First-principles data

1. Ag7 In1 Sn2 (space group C2/m): r2SCAN transverse sound velocity vt of the polycrystalline aggregate 1.442 km s⁻¹, θD from the mean sound velocity 181.2 K
2. O6 Pb1 Ra2 Te1 (110) surface (space group Fm-3m), 12.3 Å film: r2SCAN (remark: doubtful: the cell isn't fully relaxed) γ_surf 0.66 J/m^2
3. Ca1 Mg1 O8 W2 (space group I-4): M06-SX calculated E_gap 5.87 eV
4. Y2CuZnAs2O2 (space group P-4m2), neutral As vacancy, 32-atom cell: HSE06 mean density of states in a window of roughly ±0.4 eV centred on EF 0.163 states/eV per atom